r²SCAN+rVV10 predicts that BiCdHK2 in P21/m has a V/N of 29 A^3/atom.